{"compound": "diamond cubic Si", "space_group": "Fd-3m, no. 227", "system": "defect pair of nitrogen on a lattice site and antimony on a lattice site, in its lowest form at each charge", "method": "DD-r2SCAN", "relaxation volume (charge 0) [Å³]": -11.1, "slope of the formation energy with tensile biaxial strain in the (001) plane (charge 0) [meV/%]": 87, "slope of the formation energy with tensile strain under uniaxial stress along [110] (charge 0, minimum over orientations) [meV/%]": -37, "slope of the formation energy with tensile strain under uniaxial stress along [110] (charge 0, maximum over orientations) [meV/%]": 118}
{"compound": "Ti", "space_group": "P63/mmc", "system": "Cl migration by the interstitial mechanism, at the highest saddle for diffusion within the (001) plane, Cl next to 6 Ti, host Ti displaced off the lattice sites", "method": "r²SCAN", "remark": "rough, from a coarse k-mesh", "relaxation volume [Å³]": 18.3}
{"compound": "HfO2", "space_group": "Pca21", "system": "Sc on Hf's site next to a vacancy of O, in its lowest form at each charge", "method": "r²SCAN", "remark": "not checked against measurements", "relaxation volume (charge +1, Fermi level at the valence band top) [Å³]": 0.4, "relaxation volume (charge +1, Fermi level at the conduction band bottom) [Å³]": 2.2, "slope of the formation energy with tensile biaxial strain in the (001) plane (charge +1, Fermi level at the valence band top) [meV/%]": 43, "slope of the formation energy with tensile strain under uniaxial stress along [100] (charge +1, Fermi level at the valence band top) [meV/%]": 9}
{"compound": "4H-SiC", "space_group": "P63mc, no. 186", "system": "defect pair of silicon-site aluminum and the carbon self-interstitial, in its lowest form at each charge", "method": "r²SCAN", "remark": "not checked against measurements", "relaxation volume (charge -1, Fermi level at the valence band top) [Å³]": 14.4, "relaxation volume (charge -1, Fermi level at the conduction band bottom) [Å³]": 14.0, "slope of the formation energy with tensile biaxial strain in the (001) plane (charge -1, Fermi level at the valence band top) [meV/%]": -389, "slope of the formation energy with tensile strain under uniaxial stress along [100] (charge -1, Fermi level at the valence band top, minimum over orientations) [meV/%]": -259, "slope of the formation energy with tensile strain under uniaxial stress along [100] (charge -1, Fermi level at the valence band top, maximum over orientations) [meV/%]": -104}
{"compound": "beta-Ga2O3", "space_group": "C2/m", "system": "Li on Ga's site next to Ti on Ga's site, in its lowest form at each charge", "method": "HSE06", "remark": "not checked against measurements", "relaxation volume (charge -1, Fermi level at the valence band top) [Å³]": 3.8, "relaxation volume (charge -1, Fermi level at the conduction band bottom) [Å³]": -3.6, "slope of the formation energy with tensile biaxial strain in the (001) plane (charge -1, Fermi level at the valence band top) [meV/%]": -57, "slope of the formation energy with tensile strain under uniaxial stress along [100] (charge -1, Fermi level at the valence band top) [meV/%]": -16}
{"compound": "Mo1 N1", "space_group": "Pnma, no. 62", "system": "B bound to the N vacancy, B next to 6 Mo", "method": "r²SCAN", "remark": "rough, from a coarse k-mesh", "relaxation volume [Å³]": 2.7}
{"compound": "zinc-blende ZnSe", "system": "selenium divacancy, in its lowest form at each charge", "method": "HSE06", "remark": "energies and stresses disagree on it; not checked against measurements", "relaxation volume (charge 0) [Å³]": -19.6}
{"compound": "CuAu-type InGaAs2", "system": "gallium-site platinum, an ordered alloy, in its lowest form at each charge", "method": "r²SCAN", "remark": "not checked against measurements", "relaxation volume (charge 0) [Å³]": -2.4, "slope of the formation energy with tensile biaxial strain in the (001) plane (charge 0) [meV/%]": -82, "slope of the formation energy with tensile strain under uniaxial stress along [100] of the tetragonal cell (charge 0, minimum over orientations) [meV/%]": -73, "slope of the formation energy with tensile strain under uniaxial stress along [100] of the tetragonal cell (charge 0, maximum over orientations) [meV/%]": -7}
{"compound": "zircon-type ZrSiO4", "system": "defect pair of oxygen-site fluorine and a silicon-site vacancy, in its lowest form at each charge", "method": "HSE06", "remark": "not checked against measurements", "relaxation volume (charge -3, Fermi level at the valence band top) [Å³]": 10.4, "relaxation volume (charge -3, Fermi level at the conduction band bottom) [Å³]": -2.8, "slope of the formation energy with tensile biaxial strain in the (001) plane (charge -3, Fermi level at the valence band top) [meV/%]": -122, "slope of the formation energy with tensile strain under uniaxial stress along [100] (charge -3, Fermi level at the valence band top, minimum over orientations) [meV/%]": -71, "slope of the formation energy with tensile strain under uniaxial stress along [100] (charge -3, Fermi level at the valence band top, maximum over orientations) [meV/%]": -45}
{"compound": "zinc-blende GaP", "system": "chlorine interstitial defect, in the lowest form on its migration path", "method": "HSE06", "remark": "a rival form or path lies close; not checked against measurements", "relaxation volume (charge -1, Fermi level at the valence band top) [Å³]": 25.0, "relaxation volume (charge -1, Fermi level at the conduction band bottom) [Å³]": 28.3}
{"compound": "Ru1 Ti1", "space_group": "Pm-3m, no. 221", "system": "O_i diffusion, at the highest saddle for diffusion in three dimensions, O next to 2 Ti and 3 Ru", "method": "r²SCAN", "remark": "rough, from a coarse k-mesh", "relaxation volume [Å³]": 11.1}
{"compound": "α-Al2O3", "space_group": "R-3c, no. 167", "system": "aluminum-site rhenium, in its lowest form at each charge", "method": "DD-r2SCAN", "remark": "not checked against measurements", "relaxation volume (charge +1, Fermi level at the valence band top) [Å³]": 8.0, "relaxation volume (charge +1, Fermi level at the conduction band bottom) [Å³]": 16.1}